First-principles data

[r2SCAN] Cr₄GaAlC₂ (P6̄m2, hexagonal): E_f = -0.11 eV per atom